Task: estimate the r²SCAN molecular dynamics result for the W primary knock-on atom (PKA) in WS₂ (tungsten disulphide) (2H, bonded to 6 S, 150-atom periodic cell, 0 K, lattice optimised with r2SCAN+rVV10, PKA direction about 3° off a bond, pointed at that neighbour, 3° from the closest bond, 130° off the c axis, path 0.1 Å from the S atom lying 2.4 Å ahead, E_R = 27.1 eV (single run)).
Answer: PKA kinetic energy at t = 9.47 fs 23.15 eV, PKA kinetic energy at t = 14.15 fs 18.28 eV, PKA kinetic energy at t = 18.99 fs 13.33 eV, PKA kinetic energy at t = 28.65 fs 9.26 eV, PKA kinetic energy at t = 42.26 fs 9.07 eV and PKA kinetic energy at t = 63.83 fs 8.80 eV

Task: estimate the r²SCAN molecular dynamics result for the S primary knock-on atom (PKA) in MoS₂ (molybdenum(IV) sulfide) (2H polytype, 3-fold Mo-coordinated, 150-atom supercell at 0 K, r2SCAN+rVV10 lattice constants, recoil along [-0.18 -0.82 1 0.12], 50° from the nearest bond direction, impact parameter 0.8 Å to the Mo atom 3.9 Å ahead, single trajectory at a 24.8 eV recoil).
Answer: PKA kinetic energy at t = 3.7 fs 23.51 eV, PKA kinetic energy at t = 5.61 fs 21.93 eV, PKA kinetic energy at t = 8.62 fs 18.89 eV, PKA kinetic energy at t = 11.87 fs 16.25 eV, PKA kinetic energy at t = 17.8 fs 12.76 eV and PKA kinetic energy at t = 26.74 fs 5.57 eV

Q: What does r²SCAN molecular dynamics give for the O primary knock-on atom (PKA) in Si₂N₂O (disilicon dinitride oxide) (sinoite phase, lattice parameters c < b < a, knock-on atom bound to 2 Si, supercell of 200 atoms at 0 K, launched with 22.6 eV in the [-0.39 1 -0.21] direction, 48° from head-on toward a bonded neighbour, N atom 2.6 Å ahead and 0.6 Å off the launch line, single run)?
A: The PKA kinetic energy at t = 2.73 fs is 20.23 eV, the PKA kinetic energy at t = 4.1 fs is 18.04 eV, the PKA kinetic energy at t = 5.52 fs is 16.46 eV, the PKA kinetic energy at t = 8.61 fs is 14.13 eV, the PKA kinetic energy at t = 12.83 fs is 9.68 eV and the PKA kinetic energy at t = 18.96 fs is 6.81 eV.

Task: estimate the r²SCAN molecular dynamics result for a recoiling Al atom in AlF3 (α-AlF3 structure, bonded to 6 F, 176-atom cell at 0 K, kicked along [1 -0.14 -0.86 -0.18], 22° from pointing at a bonded neighbour, on a line that passes 0.5 Å from the F atom 4.1 Å ahead, one trajectory after a recoil of 56.3 eV).
Answer: PKA kinetic energy at t = 405.87 fs 0.12 eV and PKA kinetic energy at t = 609.49 fs 0.07 eV

Task: estimate the r²SCAN molecular dynamics result for the Al primary knock-on atom (PKA) in AlSb (aluminum antimonide) (space group F4̄3m) (E_PKA = 20.6 eV, one run, T = 0 K, 144 atoms, CN = 4 (Sb), initial velocity along [-1 0.15 0.55], 46° off the PKA→bonded neighbor vector, impact parameter b = 1.2 Å to Sb 5.0 Å ahead).
Answer: PKA kinetic energy at t = 36.29 fs 3.52 eV, PKA kinetic energy at t = 54.05 fs 7.04 eV, PKA kinetic energy at t = 82.38 fs 1.36 eV, PKA kinetic energy at t = 122.63 fs 1.62 eV, PKA kinetic energy at t = 182.13 fs 1.75 eV and PKA kinetic energy at t = 274.01 fs 0.65 eV